Calculated properties

When the (11-22) surface of AlB2-type TiB2 in P6/mmm is calculated with DFT-PBEsol, the surface energy γ is 3.71 J/m^2.

When Cs2S in P63/mmc is calculated with HSE06+D3, the total magnetic moment per atom is 0.00 μB per atom.

When the (100) surface of PbSc2Se4 in Pnma is calculated with r2SCAN+rVV10, the surface energy γ is 0.51 J/m^2.

When LiKGeAs₂ in I4̄m2, #119 is calculated with DFT (r2SCAN), the total magnetic moment per atom is 0.00 μB per atom.